DFT results

Cd$_3$Hg$_2$Se$_3$S$_2$ (Cm, #8)
functional: HSE06
calculated band gap: 0.9 eV

Hg$_7$Se$_3$Te$_4$ (Cm, #8)
functional: r²SCAN
cell length a: 7.850 Å
length of lattice vector b: 4.532 Å
unit cell dimension c: 26.03 Å

Sr$_2$Pd$_2$Ga (Fdd2, #43), (100)-oriented surface, 7.6 Å thin film
functional: r²SCAN
mean density of states in a window of roughly ±0.2 eV centred on E$_F$: 0.698 states/eV per atom

La2Rh3AuGa4 (P-4m2), neutral La vacancy, 30-atom cell
functional: GGA-PBEsol
mean density of states in a window of roughly ±0.4 eV centred on E$_F$: 0.641 states/eV per atom

CsBeF$_3$ (P2$_1$2$_1$2$_1$, #19)
functional: SevenNet-0 (machine-learned potential)
heat of formation: -3.1 eV atom⁻¹

AgH$_3$NBr (P2$_1$/m, #11)
functional: HISS
calculated lowest direct bandgap: 4.465 eV

V5Cr4Zn (P4/mmm), (101) surface, 11.4 Å film
functional: HSE06
calculated band gap: 0.0 eV

AlB2-type MgB2 (P6/mmm), Ga substituting for B, 1 in 48
functional: HSE06
mean density of states in a window of roughly ±0.4 eV centred on E$_F$: 0.184 states/eV per atom